Calculated properties

Ta2O5 (space group Cmmm), -2% biaxial strain in the (100) plane by DFT (PBEsol) => longest Ta–neighbour distance in the first coordination sphere 2.170 angstrom, strain perpendicular to the (100) plane 1.386 %
ordered Ta₁.₅Nb₀.₅O₅ (space group Amm2, No. 38), (001) in-plane biaxial strain of +0.8% by DFT (PBEsol) => longest Ta–neighbour distance in the first coordination sphere 1.992 angstrom, strain perpendicular to the (001) plane -0.553 %
TaNb2C3 (space group Immm), +1.5% biaxial strain in the (001) plane by DFT (PBE) => longest Ta–neighbour distance in the first coordination sphere 2.271 angstrom, strain perpendicular to the (001) plane -0.840 %
Ti2TaWAl8 (space group Imm2), +1.5% uniaxial strain along [100] by DFT (PBEsol) => longest Ta–neighbour distance in the first coordination sphere 3.097 angstrom, mean strain normal to the load axis -0.431 %